DFT results

When the Zr 3d5/2 core level of Hf7ZrO16 (I-4m2) is calculated with HSE, the EB referred to the valence-band maximum (VBM) is 178.01 eV. We ran r²SCAN on the In 3d core level of corundum-type In2O3 (R-3c) (reference: indium, in space group 139) and found that its EB referred to the valence-band maximum (VBM) is 442.25 eV, its ΔBE is -1.65 eV, its initial-state component of the XPS chemical shift is -3.32 eV and its core-level shift due to final-state effects is 1.67 eV. When the O 1s core level of Sr2FeO3Br (P4/nmm) is calculated with HSE, the EB referred to the valence-band maximum (VBM) is 526.71 eV. When In 3d5/2 in trigonal In2WO4 (P-3m1) is calculated with HSE, the EB referred to the valence-band maximum (VBM) is 441.61 eV. When O 1s in α-Bi2O2(SeO3) is calculated with HSE, the EB referred to the valence-band maximum (VBM) is 527.35 eV. We ran HSE on Be 1s in monoclinic beryllium diphosphide (C2/c) and found that its EB referred to the valence-band maximum (VBM) is 110.90 eV. We ran r²SCAN on the Ge 3d core level of Ge3SiO8 (P3221) (reference: germanium, in space group 227) and found that its EB referred to the valence-band maximum (VBM) is 28.57 eV, its ΔBE is -0.79 eV, its initial-state component of the XPS chemical shift is -2.28 eV and its core-level shift due to final-state effects is 1.49 eV. When O 1s in trigonal BiScUO6 (P-31c) is calculated with HSE, the EB referred to the valence-band maximum (VBM) is 527.03 eV. When O 1s in orthorhombic CaV2O5 (Pmmn) is calculated with HSE, the EB referred to the valence-band maximum (VBM) is 528.19 eV. We ran HSE on S 2p3/2 in wurtz-stannite Ag2CdSiS4 and found that its EB referred to the valence-band maximum (VBM) is 160.89 eV. When the S 2p core level of Ge8Se7S (P-1) (reference: 2H-TaS2, in space group 194) is calculated with r²SCAN, the EB referred to the valence-band maximum (VBM) is 161.50 eV, the ΔBE is 0.69 eV, the initial-state component of the XPS chemical shift is 0.63 eV and the core-level shift due to final-state effects is 0.06 eV. We ran r²SCAN on Sr 3d in rhombohedral Sr7Hf(BO3)6 (R-3) (reference: strontium, in space group 225) and found that its EB referred to the valence-band maximum (VBM) is 131.53 eV, its ΔBE is -2.67 eV, its initial-state component of the XPS chemical shift is -4.77 eV and its core-level shift due to final-state effects is 2.10 eV. We ran r²SCAN on Ca 2p in orthorhombic Ca3TaN3 (Cmcm) (reference: calcium, in space group 225) and found that its EB referred to the valence-band maximum (VBM) is 345.24 eV, its ΔBE is -0.96 eV, its initial-state component of the XPS chemical shift is -2.44 eV and its core-level shift due to final-state effects is 1.47 eV. When O 1s in monoclinic Y7ScO12 (C2/c) (reference: IrO2, in space group 136) is calculated with r²SCAN, the EB referred to the valence-band maximum (VBM) is 527.45 eV, the ΔBE is -2.55 eV, the initial-state component of the XPS chemical shift is -4.22 eV and the core-level shift due to final-state effects is 1.67 eV. When Al 2p3/2 in orthorhombic InAlN2 (Pmc21) is calculated with HSE, the EB referred to the valence-band maximum (VBM) is 71.10 eV. We ran HSE on N 1s in monoclinic C6H11N9O10 (P21) and found that its EB referred to the valence-band maximum (VBM) is 400.48 eV. When the Sb 3d core level of In3GaSb4 (P-43m) (reference: antimony, in space group 166) is calculated with r²SCAN, the EB referred to the valence-band maximum (VBM) is 527.54 eV, the ΔBE is -0.66 eV, the initial-state component of the XPS chemical shift is -0.95 eV and the core-level shift due to final-state effects is 0.29 eV. We ran HSE on the Ge 3d5/2 core level of rutile GeO2 (P42/mnm) and found that its EB referred to the valence-band maximum (VBM) is 28.89 eV. When Zn 2p3/2 in red zinc diphosphide is calculated with HSE, the EB referred to the valence-band maximum (VBM) is 1018.16 eV. We ran r²SCAN on Ba 3d in trigonal Ba2H3Br (P-3m1) (reference: barium, in space group 229) and found that its EB referred to the valence-band maximum (VBM) is 780.04 eV, its ΔBE is -0.46 eV, its initial-state component of the XPS chemical shift is -2.07 eV and its core-level shift due to final-state effects is 1.60 eV. When C 1s in triclinic C4H6F4Li2N2O11S4 (P-1) (reference: graphite, in space group 194) is calculated with r²SCAN, the EB referred to the valence-band maximum (VBM) is 284.58 eV, the ΔBE is 0.18 eV, the initial-state component of the XPS chemical shift is -1.80 eV and the core-level shift due to final-state effects is 1.98 eV. When Sr 3d in orthorhombic Sr2ScAlS5 (Cmc21) (reference: strontium, in space group 225) is calculated with r²SCAN, the EB referred to the valence-band maximum (VBM) is 132.30 eV, the ΔBE is -1.90 eV, the initial-state component of the XPS chemical shift is -3.16 eV and the core-level shift due to final-state effects is 1.27 eV. We ran HSE on In 3d5/2 in cubic InGa3Sb4 (P-43m) and found that its EB referred to the valence-band maximum (VBM) is 441.50 eV. We ran r²SCAN on V 2p in t-lanthanum vanadate (reference: vanadium, in space group 229) and found that its EB referred to the valence-band maximum (VBM) is 514.14 eV, its ΔBE is 2.04 eV, its initial-state component of the XPS chemical shift is -0.12 eV and its core-level shift due to final-state effects is 2.16 eV.